DFT results

According to B2GP-PLYP-D3(BJ)//ωB97X-D3(BJ), the gas-phase dissociative electron attachment e⁻ + BMe3(NMe3) → BMe2(NMe3) + CH3⁻ (remark: not checked against measurements) has a 0 K thermochemical threshold energy of 4.00 eV.

At the r2SCAN-D4//ωB97X-D3(BJ) level, dissociative electron capture by gaseous CrO<sub>2</sub>F<sub>2</sub> to give CrO<sub>2</sub>F⁻ and atomic fluorine (remark: not checked against measurements; the double hybrid and the other functionals disagree) shows a 0 K thermochemical threshold energy of 1.95 eV.

At the B2GP-PLYP-D3(BJ)//ωB97X-D3(BJ) level, the gas-phase dissociative ionization e⁻ + GeMe3(NHtBu) → GeMe2(NHtBu)⁺ + CH3 + 2 e⁻ (remark: not checked against measurements) shows a 0 K thermochemical threshold energy of 8.86 eV.

At the PBE0-D3(BJ)//ωB97X-D3(BJ) level, the appearance of Cu⁺ from gas-phase CuCl under electron impact (co-products: Cl + 2 e⁻) (remark: not checked against measurements) shows a 0 K thermochemical threshold energy of 11.61 eV.

At the CCSD(T)//ωB97X-D3(BJ) level, the gas-phase dissociative ionization e⁻ + RuEt(CO)2 → Ru(CO)2⁺ + C2H5 + 2 e⁻ (remark: not checked against measurements) shows a 0 K thermochemical threshold energy of 10.12 eV.

At the B2GP-PLYP-D3(BJ)//ωB97X-D3(BJ) level, the ZrF<sub>4</sub>⁺ + C<sub>2</sub>H<sub>4</sub> + 2e⁻ channel in electron ionization of gas-phase ZrF<sub>4</sub>(C<sub>2</sub>H<sub>4</sub>) (remark: not checked against measurements) shows a 0 K thermochemical threshold energy of 14.38 eV.

According to CCSD(T)//ωB97X-D3(BJ), dissociative electron ionisation of an isolated CoH(CO)<sub>3</sub> molecule into Co(CO)<sub>3</sub>⁺, atomic hydrogen and 2 outgoing electrons (remark: not checked against measurements; some of this molecule's thresholds have a large triples correction) has a 0 K thermochemical threshold energy of 9.97 eV.

At the PBE0-D3(BJ)//ωB97X-D3(BJ) level, the gas-phase ionizing electron–GeCl<sub>3</sub>(OCH<sub>2</sub>CF<sub>3</sub>) collision yielding Cl + GeCl<sub>2</sub>(OCH<sub>2</sub>CF<sub>3</sub>)⁺ + 2e with the ion in a rearranged structure (remark: not checked against measurements) shows a 0 K thermochemical threshold energy of 11.77 eV.

At the r2SCAN-D4//ωB97X-D3(BJ) level, the gas-phase dissociative ionization e⁻ + InCl2(Me-amd) → InCl(Me-amd)⁺ + Cl + 2 e⁻ (Me-amd: N,N'-dimethylacetamidinato) (remark: not checked against measurements) shows a 0 K thermochemical threshold energy of 10.46 eV.

According to r2SCAN-D4//ωB97X-D3(BJ), dissociative electron capture by gaseous V(O)H<sub>2</sub> to give V(O)H⁻ and atomic hydrogen (remark: not checked against measurements) has a 0 K thermochemical threshold energy of 1.23 eV.

At the B2GP-PLYP-D3(BJ)//ωB97X-D3(BJ) level, the gas-phase dissociative ionization e⁻ + BH3(NH3) → BH2(NH3) + H⁺ + 2 e⁻ (remark: not checked against measurements) shows a 0 K thermochemical threshold energy of 17.83 eV.

According to r2SCAN-D4//ωB97X-D3(BJ), the gas-phase dissociative ionization e⁻ + guan → CH3CHNC(N(CH3)2)NCH(CH3)2 + CH3⁺ + 2 e⁻ (parent molecule: the neutral radical of the N,N'-diisopropyl-2-dimethylamidoguanidinato ligand) (remark: not checked against measurements) has a 0 K thermochemical threshold energy of 11.04 eV.

At the r2SCAN-D4//ωB97X-D3(BJ) level, the electron-induced cleavage of a free Ni(CO)<sub>3</sub>(N<sub>2</sub>) molecule into neutral Ni(CO)<sub>3</sub>, the N<sub>2</sub>⁺ fragment ion and 2 outgoing electrons (remark: not checked against measurements) shows a 0 K thermochemical threshold energy of 16.05 eV.

According to r2SCAN-D4//ωB97X-D3(BJ), the gas-phase dissociative ionization e⁻ + Nb(NtBu)Br2 → NbBr2⁺ + NtBu + 2 e⁻ (remark: not checked against measurements) has a 0 K thermochemical threshold energy of 13.14 eV.

According to ωB97M-V//ωB97X-D3(BJ), dissociative electron capture by gaseous RuOBr<sub>4</sub> to give RuOBr<sub>3</sub>⁻ and atomic bromine (remark: not checked against measurements; unsure, as CCSD(T) disagrees) has a 0 K thermochemical threshold energy of -3.16 eV.

At the CCSD(T)//ωB97X-D3(BJ) level, dissociative electron capture by gaseous GeClBr to give GeBr + Cl⁻ (remark: not checked against measurements) shows a 0 K thermochemical threshold energy of 0.45 eV.

At the r2SCAN-D4//ωB97X-D3(BJ) level, dissociative electron capture by gaseous RuH<sub>2</sub>(CO) to give RuH(CO)⁻ and atomic hydrogen (remark: not checked against measurements; a ground state's spin is unsure) shows a 0 K thermochemical threshold energy of 2.24 eV.

According to ωB97M-V//ωB97X-D3(BJ), the gas-phase dissociative ionization e⁻ + InPhCl2 → InCl2⁺ + Ph + 2 e⁻ (remark: not checked against measurements) has a 0 K thermochemical threshold energy of 11.23 eV.

According to B2GP-PLYP-D3(BJ)//ωB97X-D3(BJ), the gas-phase dissociative ionization e⁻ + InHMe2 → InHMe⁺ + CH3 + 2 e⁻ (remark: not checked against measurements) has a 0 K thermochemical threshold energy of 8.85 eV.

According to PBE0-D3(BJ)//ωB97X-D3(BJ), dissociative electron capture by gaseous POF to give PF + O⁻ (remark: not checked against measurements) has a 0 K thermochemical threshold energy of 5.40 eV.

At the PBE0-D3(BJ)//ωB97X-D3(BJ) level, the gas-phase ion-pair process e⁻ + In(NH<sub>2</sub>)<sub>3</sub> → In(NH<sub>2</sub>)<sub>2</sub>⁺ + NH<sub>2</sub>⁻ + e⁻ (remark: not checked against measurements) shows a 0 K thermochemical threshold energy of 9.01 eV.

According to r2SCAN-D4//ωB97X-D3(BJ), the gas-phase dissociative electron attachment e⁻ + InF3(CO) → InF2(CO) + F⁻ (remark: not checked against measurements) has a 0 K thermochemical threshold energy of 1.25 eV.

According to CCSD(T)//ωB97X-D3(BJ), the gas-phase ion-pair process e⁻ + Rh(NH<sub>2</sub>)<sub>3</sub> → Rh(NH<sub>2</sub>)<sub>2</sub>⁺ + NH<sub>2</sub>⁻ + e⁻ (remark: not checked against measurements; a ground state's spin is unsure) has a 0 K thermochemical threshold energy of 10.03 eV.

At the PBE0-D3(BJ)//ωB97X-D3(BJ) level, the gas-phase dissociative electron attachment e⁻ + TiF3(NMe2) → TiF2(NMe2)⁻ + F (remark: not checked against measurements; a ground state's spin is unsure) shows a 0 K thermochemical threshold energy of 5.19 eV.